CsTaO3 (cesium tantalate) (space group P4mm, #99) by r2SCAN+rVV10 => enthalpy of formation -2.84 eV/atom
Bi4GaGe4O14(AsO4) (space group Pm, #6) by hybrid DFT (HSE06) => enthalpy of formation -1.50 eV/atom
SrWO4 (space group P4/nbm) by DFT (r2SCAN) => enthalpy of formation -2.84 eV/atom; vs experimental value: SrWO4 (I41/a): formation enthalpy -393 kcal/mol (298 K)
Sr5Bi2Te2 (space group Cmce, #64) by r2SCAN+rVV10 => enthalpy of formation -1.50 eV/atom
Cs2PtCd (space group P-3m1, #164) by DFT (PBEsol) => enthalpy of formation -0.07 eV/atom
Ba4Zn3GeF16 (space group P1, #1) by DFT (r2SCAN) => enthalpy of formation -3.33 eV/atom
CaVO(PO4) (space group C2/c) by r2SCAN+U => enthalpy of formation -2.91 eV/atom
WFeAl2Si2 (space group F222, #22) by DFT (r2SCAN) => enthalpy of formation -0.16 eV/atom
Dy2ScSi2 (space group P4/mbm, #127) by DFT (r2SCAN) => enthalpy of formation -0.84 eV/atom
Ba2CoRuO6 (space group P63/mmc, #194) by DFT (r2SCAN) => enthalpy of formation -2.05 eV/atom
La4Y8Ni8Cu4Si20SeS3 (space group Fmm2, #42) by DFT (r2SCAN) => enthalpy of formation -0.99 eV/atom
NiSi5P4 (space group I-4, #82) by r2SCAN+rVV10 => enthalpy of formation -0.23 eV/atom
P15S2 (space group P-1, #2) by r2SCAN+rVV10 => enthalpy of formation -0.03 eV/atom
YO(OH) (yttrium oxyhydroxide) (space group I4/m, #87) by DFT (r2SCAN) => enthalpy of formation -2.78 eV/atom
CsPrTe2 (space group R-3m, #166) by r2SCAN+rVV10 => enthalpy of formation -1.69 eV/atom
Na3Zn2AuO3 (space group P-62m, #189) by r2SCAN+rVV10 => enthalpy of formation -0.79 eV/atom
YHf2Zr10C8O8 (space group C2/m) by DFT (r2SCAN) => enthalpy of formation -2.11 eV/atom
Fe2Mo3O12 (space group Pbcn) by r2SCANh => enthalpy of formation -1.99 eV/atom; vs experimental value: Fe2Mo3O12 (P21/c): formation enthalpy -702 kcal/mol (298 K)
Nb4C5 (space group Pm, #6) by DFT (r2SCAN) => enthalpy of formation -0.29 eV/atom
Cu2CdSiS4 (space group Pmn21, #31) by r2SCAN+rVV10 => enthalpy of formation -0.65 eV/atom
Cs2O (space group I4/m) by r2SCAN+rVV10 => enthalpy of formation -1.13 eV/atom; vs experimental value: Cs2O (R-3m): formation enthalpy -82.1 kcal/mol (298 K)
W2AlB2 (space group I-4m2, #119) by DFT (r2SCAN) => enthalpy of formation -0.33 eV/atom
Th3SiC (space group Cmcm, #63) by DFT (r2SCAN) => enthalpy of formation -0.49 eV/atom
Ag4Hg4V3O12(PO4) (space group C2, #5) by DFT (r2SCAN) => enthalpy of formation -1.44 eV/atom